am-InGaZnO$_4$, H atom (neighbours In at 1.72 Å (which has 4 O), Zn at 1.84 Å (5 O); nearest O at 2.50 and 2.63 Å; H at 2.21 Å) at an O vacancy holding two H (charge 0; as two H on metals; the missing O was bonded to 1 In and 2 Ga; nearest metals Ga at 2.0 Å, Ga at 2.0 Å, In at 2.4 Å, Zn at 2.9 Å and Zn at 3.0 Å)
functional: r2SCAN meta-GGA
remark: such values missed their lab check, which had only other elements; a learned potential made the glass
nuclear quadrupole coupling constant C_Q of ²H: 0.084 MHz
electric field gradient asymmetry parameter: 0.09